DFT results

Within DFT (r2SCAN), V3Mo2Ru (Cmmm) is found to have a 11 component of the elastic stiffness tensor in Voigt notation of 382 GPa, a 12 component of the elastic stiffness tensor in Voigt notation of 220 GPa, a 13 component of the elastic stiffness tensor in Voigt notation of 149 GPa, a 22 component of the elastic stiffness tensor in Voigt notation of 388 GPa, a 23 component of the elastic stiffness tensor in Voigt notation of 146 GPa and a 33 component of the elastic stiffness tensor in Voigt notation of 458 GPa.

Within DFT (r2SCAN), intermetallic YSc3Ni8 (P3m1, #156) is found to have a 11 component of the elastic stiffness tensor in Voigt notation of 230 GPa, a 12 component of the elastic stiffness tensor in Voigt notation of 109 GPa, a 13 component of the elastic stiffness tensor in Voigt notation of 99.3 GPa, a 33 component of the elastic stiffness tensor in Voigt notation of 237 GPa, a 44 component of the elastic stiffness tensor in Voigt notation of 46.3 GPa and a 14 component of the elastic stiffness tensor in Voigt notation of 1.3 GPa.

LaAgGa2Al4 (P4/mmm) was studied in DFT (r2SCAN), where its 11 component of the elastic stiffness tensor in Voigt notation equals 118 GPa, its 12 component of the elastic stiffness tensor in Voigt notation equals 57.7 GPa, its 13 component of the elastic stiffness tensor in Voigt notation equals 62.0 GPa, its 33 component of the elastic stiffness tensor in Voigt notation equals 148 GPa, its 44 component of the elastic stiffness tensor in Voigt notation equals 61.2 GPa and its 66 component of the elastic stiffness tensor in Voigt notation equals 41.1 GPa.

intermetallic Ba8AgAu5 (I-4, #82) was studied in DFT (r2SCAN), where its 16 component of the elastic stiffness tensor in Voigt notation equals 0.0 GPa.